LDA run on MgGePN (I2_12_12_1, no. 24) finished: speed of sound (longitudinal, polycrystalline) = 6.437 km s⁻¹, aggregate shear-wave velocity V_S = 3.481 km s⁻¹, Θ_D (elastic) = 462.1 K